When Tl$_3$SeF (#11) is calculated with r2SCAN+rVV10, the energy above the hull (EAH) is 52 meV/atom, the atomization energy per atom is 3.09 eV/atom, the mass density is 8.63 g/cm^3 and the formation energy per atom including spin-orbit coupling is -0.884 eV/atom.
When PdCr(NH3)4O4 (I41/amd) is calculated with r2SCAN+rVV10 shifted to the HSE06 gap, the refractive index n (λ → ∞) is 1.81, the ε$_∞$ is 3.28, the 589 nm refractive index is 1.86, the Δn(λ → ∞) is 0.061, the refractive-index anisotropy at 589 nm is 0.068 and the Abbe number is 24.